r2SCAN+rVV10 gives ZnMg3Te4 [No. 215] a calculated band gap of 2.41 eV. DFT (r2SCAN) gives Cu2BaGe [No. 194] an E_f of -0.28 eV atom⁻¹. HSE06+D3 gives HgPb2O2F2 [No. 12] a calculated band gap of 3.68 eV. the study of a defect (r2SCAN+rVV10, against HSE06's band edges) gives V on W's site in W3MoSe8 [P-6m2] a mid-gap defect formation energy in the most favourable chemical-potential limit of -0.09 eV. r2SCAN+rVV10 predicts that CdCu2SiTe2S2 [No. 42] has a net magnetic moment μ of 0.00 Bohr magnetons per atom. DFT (r2SCAN) gives D023-Ga3Zr(114) (slab: large) a DFT-r2SCAN adsorption energy of atomic fluorine of -1.82 eV. DFT (r2SCAN) gives columbite TiO2(111) a r2SCAN molecular adsorption energy of H2 of -0.16 eV. r2SCAN+rVV10 predicts that RbSeS4(10-1) [No. 2] has a surface energy γ of 0.17 J/m².